Task: estimate the RPA+rSE@PBEsol//r²SCAN+rVV10 result for Si0.5Ge0.5(100)-(2×1) with Cl-capped dimers (one Cl per dimer atom) and adsorbed TiCl4 (undissociated, 0.82 molecules/nm²) (remark: not checked against measurements; one random arrangement of the alloy).
Answer: ΔE_ads (negative means binding) -0.34 eV

Task: estimate the RPBE result for O2 on the bare TiN(100) surface (undissociated, 0.86 molecules/nm²) (remark: the same calculation in r2SCAN+rVV10 missed its lab check).
Answer: ΔE_ads (negative means binding) -2.39 eV

Task: estimate the r²SCAN+rVV10 result for Si2Cl6 adsorbed on F-terminated Si(100)-(2×1) with one F per dimer atom (undissociated, 0.85 molecules/nm²) (remark: not checked against measurements).
Answer: ΔE_ads (negative means binding) -0.52 eV

Q: What does RPBE//rev-vdW-DF2 give for H2O on Ru(0001) precovered with 1.3 ethylbenzene molecules per nm² (1.59 nm² cell, PhEt: ethylbenzene) (remark: the same calculation in rev-vdW-DF2 missed its lab check on clean surfaces)?
A: The binding energy to the surface (negative if bound) is -0.05 eV.

Task: estimate the r²SCAN+rVV10 result for SiMe3(OMe) adsorbed on amorphous SiO2 with 4.1 OH per nm² (undissociated, 0.69 molecules/nm²) (remark: this method missed its lab check; one small patch, and a learned potential made the glass; the surface is metastable, as it has a lower form).
Answer: ΔE_ads (negative means binding) -1.04 eV

Q: What does RPBE-D3//r²SCAN+rVV10 give for AlMe2Cl adsorbed on zinc-blende ZnS(110), with one H2S for each top Zn, a third of them split into SH and H (undissociated, 0.82 molecules/nm²) (remark: not checked against measurements; counts from the monomer, though the vapour can be largely dimers)?
A: The ΔE_ads (negative means binding) is -1.15 eV.

Task: estimate the r²SCAN+rVV10 result for SiI4 adsorbate on a fluorinated α-Al2O3(0001) slab, 15.3 bridging F atoms/nm² (undissociated, 0.73 molecules/nm²) (remark: not checked against measurements).
Answer: ΔE_ads (negative means binding) -0.43 eV

Q: What does r²SCAN+rVV10//rev-vdW-DF2 give for Si(CH3)3(OH) on Mo(110) (remark: the same calculation in rev-vdW-DF2 missed its lab check)?
A: The binding energy to the surface (negative if bound) is -1.15 eV and the ΔE_form (ref. CH4(g), SiH4(g), H2O(g), H2(g)) is -1.32 eV.

Task: estimate the RPBE-D3//r²SCAN+rVV10 result for acetylacetone (enol) adsorbed on bare wurtzite ZnO(10-10) (undissociated, 0.75 molecules/nm²) (remark: at best metastable, as a reacted form is lower in r2SCAN+rVV10).
Answer: ΔE_ads (negative means binding) -1.30 eV

Task: estimate the rev-vdW-DF2 result for CH3CHO adsorbed on the Al/Co-terminated CoAl(110) surface (remark: this method missed its lab check).
Answer: binding energy to the surface (negative if bound) -1.52 eV and formation energy relative to CH4(g), H2O(g) and H2(g) 1.02 eV

Q: What does r²SCAN+rVV10 give for the HI/NiSi(010) adsorption system, bare substrate, Pnma axes with b < a and b < c (undissociated, 0.89 molecules/nm²) (remark: not checked against measurements; the thin slab distorts; at best metastable, as a reacted form is lower in r2SCAN+rVV10)?
A: The ΔE_ads (negative means binding) is -0.62 eV.

Q: What does r²SCAN+rVV10 give for AlMe2Cl adsorbed on fluorinated monoclinic HfO2(001), with 7.6 bridging F per nm² (coverage 0.95 per nm², intact) (remark: not checked against measurements; one of several forms of this termination; counts from the monomer, though the vapour can be largely dimers; the surface is metastable, as it has a lower form)?
A: The ΔE_ads (negative means binding) is -2.15 eV.

Task: estimate the r²SCAN+rVV10 result for Ti(NMe2)4 adsorbed on bare CoSi2(111), ending in a Si-Co-Si trilayer (undissociated, 0.91 molecules/nm²) (remark: not checked against measurements).
Answer: ΔE_ads (negative means binding) -3.11 eV

Task: estimate the RPA@PBEsol//r²SCAN+rVV10 result for H2O on unpassivated, bare Cu(100) (undissociated, 0.99 molecules/nm²) (remark: this method missed its lab check).
Answer: ΔE_ads (negative means binding) -0.24 eV

Task: estimate the ωB97M-V//r²SCAN+rVV10 result for BCl3 on a Ge(100)-(2×1) slab whose dimers each hold one OH and one H, with all OH on the same side of the row (undissociated, 0.78 molecules/nm²) (remark: not checked against measurements; at best metastable, as a reacted form is lower in r2SCAN+rVV10).
Answer: ΔE_ads (negative means binding) -1.57 eV

Task: estimate the rev-vdW-DF2//r²SCAN+rVV10 result for GaCl3 adsorbed on the hydroxylated monoclinic ZrO2 (-111) surface (4.5 bridging OH/nm²) (undissociated, 0.75 molecules/nm²) (remark: not checked against measurements; counts from the monomer, though the vapour can be largely dimers; a bond of the surface opens).
Answer: ΔE_ads (negative means binding) -2.44 eV